Simulation summary

We ran MACE-MPA-0 (machine-learned potential) on IrRu (P-6m2) and found that its formation energy per atom is -0.03 eV atom⁻¹. When NbO9Sr3Ta2 (P-3m1) is calculated with MACE-MPA-0 (machine-learned potential), the formation energy per atom is -2.99 eV atom⁻¹. When Si5Sn (Pm) is calculated with optB88-vdW (remark: doubtful: it includes the strain energy of another functional's geometry), the formation energy per atom is 0.11 eV atom⁻¹. When AuIn (P4/mmm) is calculated with PBEsol, the formation energy per atom is -0.15 eV atom⁻¹. When AuIn (phase not stated) is measured, the formation enthalpy is -10.8 kcal/mol (298.15 K). When AlGaN3Sc (P3m1) is calculated with PBEsol, the formation energy per atom is -1.17 eV atom⁻¹. We ran LDA on a sheet of TiMo3Te8 (Pm) (1 layer) (remark: doubtful: it includes the strain energy of another functional's geometry) and found that its formation energy per atom is -0.26 eV atom⁻¹. We ran MACE-MPA-0 (machine-learned potential) on Cd2HfO4 (Pbam) and found that its formation energy per atom is -2.21 eV atom⁻¹. When AgCuO2 (C2/m) is calculated with SevenNet-l3i5 (machine-learned potential), the formation energy per atom is -0.35 eV atom⁻¹. When CoFeSi4 (R-3m) is calculated with PBEsol, the formation energy per atom is -0.48 eV atom⁻¹. We ran PBE on As2P4Zn3 (P-43m) and found that its formation energy per atom is 0.09 eV atom⁻¹. When AlAsGaSb (I212121) is calculated with PBE, the formation energy per atom is -0.27 eV atom⁻¹. When GeHf2O8Si (C2/m) is calculated with PBE, the formation energy per atom is -2.65 eV atom⁻¹. When BiCs2O4Sb (C2) is calculated with PBEsol (remark: doubtful: it includes the strain energy of another functional's geometry), the formation energy per atom is -1.48 eV atom⁻¹. We ran LDA on NbO4Ti (Cmmm) and found that its formation energy per atom is -3.18 eV atom⁻¹. We ran LDA on GeNi2Si (Pmn21) (remark: doubtful: it includes the strain energy of another functional's geometry) and found that its formation energy per atom is -0.41 eV atom⁻¹. When CSi2 (Pm) is calculated with MS2 (remark: doubtful: it includes the strain energy of another functional's geometry), the formation energy per atom is 0.54 eV atom⁻¹.